| compound | space group | case | theory | remark | result | expt. |
|---|---|---|---|---|---|---|
| CuBiOTe | P4/nmm | N substituting for O, 1 in 8 | SevenNet-0 (machine-learned potential) | - | substitution energy 2.65 eV | - |
| monoclinic ZrGeSi₄N₈ | Pm | - | GGA-PBE | - | mean electron mass 0.69 electron masses | - |
| rock-salt AlN(110) | - | 10.0 Å film | GGA-PBEsol | - | electron affinity 3.47 eV | AlN (P63mc): electron affinity 1.9 eV |
| trigonal In₂NAs(11-20) | P3m1 | 5.8 Å film | PBE+D4 | - | ionization potential 4.92 eV | - |
| Si(001) | - | 10.9 Å film, hydrogen-capped | GGA-PBEsol | - | computed band gap 1.08 eV | bulk Si (cubic, Fd-3m): band gap 1.12 eV (298 K) |
| chalcopyrite AgInS₂ | - | - | r2SCANh | - | computed widest gap near the Fermi level 1.429 eV; computed gap between filled and empty levels 1.429 eV | band gap 1.9 eV (chalcopyrite, direct, at unspecified low temperature, electroreflectance) |
| SnGe2Si | Cm | - | GGA-PBE | - | density 4.700 g/cm³; mean distance to the nearest neighbour 2.483 Å; lattice constant a 13.86 Å; lattice constant b 4.173 Å; lattice constant c 7.242 Å; β of the conventional cell 99.94 ° | - |
| tetragonal Ta₃Al₅ | P4/mmm | neutral vacancy on the Ta sublattice (site 1 of 3), 32-atom cell, Ta-rich | GGA-PBEsol | - | defect formation energy 2.17 eV | - |
| monoclinic CdHgGa₂Al₂Te₈ | C2 | - | HSE06+D3(BJ) | doubtful: it includes the strain energy of another functional's geometry | energy of mixing from HgGaAlTe4 and CdGaAlTe4 in the I-4 structure 0.009 meV/atom | - |
| rhombohedral ordered Si₀.₁₂₅Ge₀.₈₇₅ | R3 | - | Tersoff (force field) | - | energy of mixing from Si and Ge in the Ia-3 structure 3.708 meV/atom | - |
| GaAlP2 | Pmc21 | (010) surface, 20.2 Å film | GGA-PBE | - | ionization potential 5.45 eV | - |
| MnCuSb | F-43m | Bi substituting for Sb, 1 in 8 | GGA-PBEsol | not the ground state | density of states within about 0.4 eV of the Fermi level 0.531 states/eV per atom; spin polarisation near the Fermi level -34.09 %; net spin moment of the cell 33.98 μB; largest spin moment on one atom 3.808 μB | - |
| trigonal Mo₂SSe₂Te | P3m1 | Te-site I, under +1.5% of biaxial strain in the (0001) plane, 1 in 4 | PBE+D3(BJ) | doubtful | mean distance from the doped site to its 3 nearest neighbours 2.779 Å | - |
| tetragonal Ga₃SbS₄(100) | I4/mmm | 5.5 Å film | GGA-PBE | - | work function 4.20 eV | - |
| Mg₂Si | - | slab model of the (110) surface, about 11 Å thick, with Be for the outermost Mg | HSE | doubtful: the step to a band edge, which was taken from another method's bands, may not hold here | work function 5.09 eV | - |
| AsP | R3m | (11-20) surface, 21.8 Å film | GGA-PBEsol | - | surface energy 0.80 J/m² | - |